Computed values

Task: estimate the HSE06 result for Nb on Zr's site next to Si on Zr's site in monoclinic ZrO2 (space group P21/c) (charge -1, spin 1, about C1 symmetry, nucleus: Zr with 7 O at 2.07 to 2.26 Å, 3.45 Å from the atom with the most spin) (remark: not checked against measurements).
Answer: ⁹¹Zr quadrupole coupling constant C_Q -19.3 MHz and η 0.48